Simulation summary

- 5-layer stack of WSe2 in AbA BcB CbC AcA CaC stacking, stacking notation starts at the bottom, capitals mark anions: optB86b-vdW (remark: not checked against measurements) difference in mean electrostatic potential at the atomic sites (layer 2 minus layer 1, counted from the bottom) -40.3 mV, difference in mean electrostatic potential at the atomic sites (layer 3 minus layer 2, counted from the bottom) 0.0 mV, difference in mean electrostatic potential at the atomic sites (layer 4 minus layer 3, counted from the bottom) 49.1 mV, difference in mean electrostatic potential at the atomic sites (layer 5 minus layer 4, counted from the bottom) -8.2 mV
- a 5-layer stack of WS2 in AbA CaC AcA CaC AbA stacking, sites lettered from the bottom, anions in capitals: optB86b-vdW (remark: not checked against measurements) difference in mean electrostatic potential at the atomic sites (layer 2 minus layer 1, counted from the bottom) 63.6 mV, difference in mean electrostatic potential at the atomic sites (layer 3 minus layer 2, counted from the bottom) -0.1 mV, difference in mean electrostatic potential at the atomic sites (layer 4 minus layer 3, counted from the bottom) 0.1 mV, difference in mean electrostatic potential at the atomic sites (layer 5 minus layer 4, counted from the bottom) -63.6 mV